First-principles data

[LDA] Mo at the Σ5 (310)[001] symmetric tilt grain boundary in fcc Cu, substituting for Cu, 1.24 solute atoms per nm² (remark: the functionals differ on the solute's moment): local magnetic moment on the Mo solute = 0.00 μB
[rev-vdW-DF2//r²SCAN+rVV10] acetic acid adsorbed on chlorinated monoclinic HfO2(-111), with 2.3 terminal Cl and 6.9 bridging Cl per nm², molecular adsorption, coverage 0.76 nm⁻² (remark: not checked against measurements): energy of adsorption, negative when adsorption is favorable = -0.55 eV
[r2SCAN] reduced-density amorphous InGaZnO₄ (ρ = 5.53 g cm⁻³), Zn atom (bonded to 4 O; to 5 O without the defect; 2.36 Å from the defect) at an O vacancy (charge +2; the missing O was bonded to 2 Ga and 3 Zn; nearest metals Zn at 2.1 Å, Ga at 2.2 Å, Zn at 2.4 Å, Zn at 2.4 Å and Ga at 2.8 Å) (remark: not checked against measurements; a learned potential made the glass; includes a lasting rearrangement of the glass; without the cell's charged background, about 0.2 eV higher per unit of positive charge; with the core hole its sign may differ): Zn 1s BE shift (initial state only) vs. mean Zn BE of the defect-free film = 0.16 eV, Zn 1s binding energy shift in the initial-state approximation, relative to the same atom without the defect = 0.07 eV
[rev-vdW-DF2] reaction IrCl* + H* → Ir* + HCl* on Ir(111) (remark: this method puts whole depositions too far uphill): ΔE_rxn (species adsorbed separately) = 2.04 eV
[ωB97X-D3(BJ)] gaseous WO2Cl2⁺, doublet, cation of: dichlorodioxotungsten: highest Hirshfeld atomic spin density on any O atom = 0.84, Hirshfeld ρs per Cl atom = -0.01
[r²SCAN + T-matrix] ZnO, F-for-O substitution, defect charge of +1 (remark: not checked against measurements; the defect's scattering is probably a little low; a weak resonance can come from the cell's size): frequency of resonant phonon scattering = 5.5 THz
[r²SCAN-D4/SMD//B3LYP-D4 with no outer waters and a literature proton hydration energy] the aqueous half-reaction [Mn(OH)4(H2O)2]⁻ + e⁻ ⇌ [Mn(OH)4]²⁻ + 2 H2O (remark: the same calculation in ωB97M-V/SMD missed its lab check; the method's mean absolute error on like measurements is 0.26 V; a structure keeps a stray imaginary mode): standard electrode potential relative to the standard hydrogen electrode (SHE) = -1.17 V
[r²SCAN + a Boltzmann size-effect model] Ta2N (space group P-3m1), (0001) top surface, current in that plane and perpendicular to [11-20], single crystal with fully diffuse surfaces (remark: not checked against measurements; its bulk resistivity comes from a calculation that missed its lab check): electrical resistivity as a 5 nm thin film at 295 K = 36.0 μΩ·cm, electrical resistivity as a 10 nm thin film at 295 K = 29.1 μΩ·cm, electrical resistivity as a 20 nm thin film at 295 K = 25.5 μΩ·cm
[HSE06] wurtzite GaN (space group P63mc), Pt on Ga's site, in its lowest form at each charge (remark: not checked against measurements): relaxation volume in charge state 0 = 6.0 Å3, formation energy sensitivity to equibiaxial tensile strain in the (001) plane for the defect with charge 0, ∂E_form/∂ε = -101 meV/%, slope of defect formation energy vs. axial tensile strain, uniaxial stress in the [100] direction, q = 0 = -34 meV/%
[HSE06 ΔSCF on r²SCAN+rVV10 geometries] hydroxylated α-Al2O3(0001), with 15.3 bridging OH per nm², Ta atom (in Cl4Ta; bonded to 4 Cl, and to 3 O of the surface) of the adsorbed product of the step O-H* + TaCl5 → O-TaCl4* + HCl, coverage 0.73 per nm² (remark: its lab check passed, but had no case like this; its calibration, in a metal, may not carry over; the product may have lower forms; less sure for a transition metal in a compound): Ta 4f7/2 core-level binding energy (CLBE, from the surface's pre-adsorption vacuum level, aligned to one measured peak) = 30.90 eV
[r²SCAN+rVV10//rev-vdW-DF2] surface dissociation step RhCl(PF₃)* + * → Rh(PF₃)* + Cl* on Al/Rh-terminated RhAl(110) (remark: the same calculation in rev-vdW-DF2 missed its lab check; the saddle has no imaginary mode on a rigid slab): activation barrier relative to the adsorbed reactant = 0.40 eV
[B3LYP-D4/C-PCM] F⁻ attack on the germanium model cluster GeH(GeH₃)₂-GeH₃ with Ge–Ge bond rupture in aqueous solution, direct mechanism with no adduct intermediate, 3 additional explicit waters, etchant concentration 1 mol/L (remark: this method missed its lab check; ωB97M-V's barriers for Ge and SiGe are far above those from measured etch rates): ΔG at 25 °C from the lower to the upper of the two points defining the ωB97M-V barrier = 167.0 kJ mol⁻¹
[transition-state theory on RPBE//r²SCAN+rVV10] clean Si(001)-2×1, reaction Si2H6(g) → Si2H5* + H* (dissociative adsorption) at the two atoms of one dimer (bare Si and bare Si), 2.36 nm² cell (remark: r2SCAN+rVV10 missed its lab check on barriers): log10 of the reaction rate per free site in s⁻¹ from the gas at 1 Torr and 400 °C = -1.6, log10 of the reaction rate per free site in s⁻¹ from the gas at 1 Torr and 600 °C = -1.0, log10 of the reaction rate per free site in s⁻¹ from the gas at 1 Torr and 800 °C = -0.5, log10 of the reaction rate per free site in s⁻¹ from the gas at 1 Torr and 1000 °C = -0.2
[BEEF-vdW on rescaled rev-vdW-DF2 geometries] inward hopping of C atoms at the Al₃Sc(111) surface with Al/Sc termination, from the most stable adsorbed state of C to its most stable absorbed state at depth ≤ 2.15 Å, at 1.1 atoms/nm² (remark: not checked against measurements): ZPE-uncorrected overall barrier = 0.80 eV
[RPBE on rescaled r²SCAN geometries (VASP)] Ag (space group Fm-3m), Te on Ag's site at the intrinsic stacking fault on (111) (remark: not checked against measurements): segregation energy at the site closest to the fault plane (negative = bound) = -0.040 eV
[scalar-relativistic LDA] isolated system of one neutral helium atom and one neutral iron atom, state: lowest found, energy reference: free atoms (remark: not checked against measurements): E_int at R = 0.25 Å = 752.1 eV, E_int at R = 0.3 Å = 490.1 eV, E_int at R = 0.35 Å = 329.6 eV, E_int at R = 0.4 Å = 228.4 eV, E_int at R = 0.45 Å = 162.7 eV, E_int at R = 0.5 Å = 118.9 eV
[B2GP-PLYP-D3(BJ)//ωB97X-D3(BJ)] gaseous RuMeF3⁺, doublet, rearranged, cation of: trifluoro(methyl)ruthenium (remark: a ground state's spin is unsure; lacks the spin-orbit correction): electronic energy difference E(quartet) − E(doublet) = 0.00 eV
[r2SCAN] polar orthorhombic (Pca21) HfO2 with Mg on 3.12% of the cation sites and compensating vacancies on 1.56% of the O sites, (111) film at +2% biaxial strain, one quasi-random Hf31MgO63 cell, uniform polarization reversal with the polar and spacer layers swapping roles (remark: the same calculation in r2SCAN+rVV10 missed its lab check; another path to the same state is lower; real films switch at far lower fields): intrinsic coercive field for forward switching, from the steepest slope of the energy path = 10.3 MV/cm, ideal coercive field from the steepest point of the switching energy profile, backward = 8.4 MV/cm
[LAK] YAg₂ (space group I4/mmm, no. 139), at the r2SCAN equilibrium geometry: ballistic conductance per unit area across the (001) plane = 0.426 ×10¹⁵ S/m², ballistic conductance per unit area across the (100) plane = 0.436 ×10¹⁵ S/m², ballistic conductance per unit area across the (110) plane = 0.462 ×10¹⁵ S/m², ballistic conductance per unit area across the (101) plane = 0.445 ×10¹⁵ S/m², ballistic conductance per unit area across the (111) plane = 0.460 ×10¹⁵ S/m²
[r2SCAN] a-InGaO (In:Ga = 1:5), Ga atom (bonded to 6 O; 3.52 Å from the defect) at interstitial H (charge -1; as H on metal; nearest metals Ga at 1.6 Å, In at 2.5 Å, Ga at 3.0 Å, Ga at 3.2 Å and Ga at 3.5 Å) (remark: not checked against measurements; a learned potential made the glass; usually not the lowest form at this charge; without the cell's charged background, about 0.2 eV higher per unit of positive charge; with the core hole its sign may differ): Ga 1s BE shift (initial state only) vs. mean Ga BE of the defect-free film = -0.16 eV, Ga 1s binding energy shift in the initial-state approximation, relative to the same atom without the defect = -0.02 eV
[ωB97M-V/C-PCM//B3LYP-D4] aqueous cleavage of the Sn-O bond of Sn(OH)3-OZn(OH)(H2O)2 (a cluster model of an oxide of In, Ga, Zn or Sn, such as IGZO or ITO) by OH⁻, 3 more waters included explicitly, 1 mol dm⁻³ etchant, proceeds by hydrolysis (remark: this method missed its lab check; the metal has fewer neighbors than in many solids, so may react far more easily than its film; the metal may hold too few waters; ωB97M-V's barriers on metals are below measured ones; forms with a further bridge, which can be much lower, were left out): largest free energy barrier at 25 °C measured from the reactants or any preceding minimum = 52.8 kJ mol⁻¹, log10 of the Eyring rate constant per bond (s⁻¹) at 25 °C and 1 M etchant = 3.5
[DD-RSH-CAM] 2H-MoS₂ (space group P6₃/mmc, no. 194), Au-for-Mo substitution: E_ZPL (electron capture, initial charge 0) = 0.78 eV, Franck–Condon relaxation energy on electron trapping by the 0 charge state = 0.04 eV, emission peak energy for radiative electron capture in charge state 0 = 0.74 eV, full width at half maximum of the emission band at 300 K for electron capture at charge 0 = 0.11 eV
[LAK on r²SCAN geometries] amorphous In-Ga-Zn-O (In:Ga:Zn = 4:1:1), O atom (bonded to 2 In and 1 Ga; to 3 In and 1 Ga without the defect; 2.64 Å from the defect) at interstitial H (charge -1; as H on metal; nearest metals In at 1.9 Å, In at 2.0 Å, Ga at 2.8 Å, In at 3.0 Å and In at 3.1 Å) (remark: such values missed their lab check; a learned potential made the glass; usually not the lowest form at this charge): ¹⁷O C_Q = 4.06 MHz
[ωB97M-V//ωB97X-D3(BJ)] gas-phase dissociation PtMe(cod) → Pt(cod) + CH3, cod: 1,5-cyclooctadiene (remark: not checked against measurements): 0 K bond dissociation energy = 2.74 eV
[r²SCAN+rVV10] isolated Au atom on defective free-standing ML 1H-MoTe₂ (one V_Te, upper Te sublayer), at the first-order saddle point of the penetration path: z − z_mid, with z_mid the mid-plane of the sheet = -2.17 Å, QTAIM charge of Au = -0.40 e, m_Hirshfeld(Au) = 0.01 μB, spin moment of the whole cell (N↑ − N↓) = 1 μB, shortest Au-Te distance = 2.53 Å, shortest Au-Mo distance = 2.64 Å
[a collision-limit estimate on ωB97M(2)//PBE0-D3(BJ)] gas-phase reaction [Sc(NH2)3]2 → 2 Sc(NH2)3 (remark: not checked against measurements): log10 of the upper limit to the high-pressure-limit rate constant (s⁻¹) at 200 °C = -11.0, log10 of the upper limit to the high-pressure-limit rate constant (s⁻¹) at 300 °C = -5.9, log10 of the upper limit to the high-pressure-limit rate constant (s⁻¹) at 400 °C = -2.3
[PBEsol] Rh Σ5 (001) twist GB (fcc) with O, 1 solute atom per 0.72 nm² (remark: only its sign in r2SCAN was checked against measurements): ΔW_sep per solute atom (Rice-Wang), solute at the most stable site of either fracture surface, negative for embrittlement = -2.42 eV
[r²SCAN with HSE06 band edges] ZnSe, Ti-for-Zn substitution (remark: this method missed its lab check): maximum stable charge state, q_max = 2 e, lowest value of q among the stable charge states = 0.00 e
[ωB97X-D3(BJ)] gaseous SnMe3(OSiH3)⁻, doublet, anion of: trimethyl(siloxo)tin (remark: the ion is at best metastable): Sn Hirshfeld charge = 0.34 e, least positive Hirshfeld charge on one methyl ligand = -0.28 e, most positive Hirshfeld charge of an individual coordinated methyl group = -0.23 e, Hirshfeld charge on the siloxo ligand = -0.59 e, Hirshfeld spin density on Sn = 0.52, lowest methyl ligand spin population (Hirshfeld) = 0.03
[transition-state theory on optB88-vdW//r²SCAN+rVV10] W (110), bare, pentanenitrile adsorbed, 1.13 nm² slab cell, gas phase at 10 Pa (remark: not checked against measurements): lg θeq for molecular adsorption at 250 °C, with no reactions considered = 0.0
[ωB97M-V/SMD//B3LYP-D4] the aqueous cleavage of the W-O bond of WO2(OH)-OWO2OH (a cluster model of WO3) by water (helped by NH3), 3 further explicit waters, etchant at 1 mol/L, hydrolysis (remark: this method missed its lab check; includes the metal's uptake of water; the metal may hold too few waters; forms with a further bridge, which can be much lower, were left out): electronic energy ΔE of the prereaction complex referenced to the free reactants = -176.0 kJ mol⁻¹, electronic energy of the W–O bond-breaking TS with respect to the isolated reactants = -114.6 kJ mol⁻¹, product complex (PC) electronic energy relative to infinitely separated reactants = -123.1 kJ mol⁻¹
[scalar-relativistic MP2] an isolated pair of neutral Se and Zr atoms, lowest electronic state found, relative to the separate atoms (remark: not checked against measurements; less sure, as one determinant describes the pair poorly): E_int at R = 1.2 Å = 73.02 eV